Cs3NaPu2I9 [C2/m] / r2SCAN+U / net magnetization 0.73 Bohr magnetons per atom